Simulation summary

crystal  case  theory  bond angle P-O-Ge [degrees]
diamond-cubic Ge  phosphorus-oxygen pair (P_Ge–O_i), at the measured lattice, charge +1, Cs symmetry, atom: the defect's O, with 1 P and 1 Ge as neighbours  r²SCAN  147